First-principles data

Task: estimate the LAK on r2SCAN geometries result for an In atom (neighbours O at 2.02, 2.07, 2.09, 2.25, 2.31 and 2.52 Å; nearest metal Ga at 3.00 Å; 4.8 Å from the defect) at an O vacancy holding one H (charge 0; as H on metal; the missing O was bonded to 1 In, 1 Ga and 2 Zn; nearest metals Ga at 1.9 Å, Zn at 2.4 Å, Zn at 2.5 Å, In at 2.9 Å and Ga at 3.4 Å) in amorphous InGaZnO4 (cooled at 270 K/ps) (remark: not checked against measurements; a learned potential made the glass; the isotropic part lacks core polarization; this form is never the stable one in HSE06).
Answer: ¹¹⁵In isotropic hyperfine coupling constant -28.6 MHz, smallest-magnitude principal value of the ¹¹⁵In hyperfine tensor -27.3 MHz, intermediate-magnitude principal value of the ¹¹⁵In hyperfine tensor -29.1 MHz and largest-magnitude principal value of the ¹¹⁵In hyperfine tensor -29.5 MHz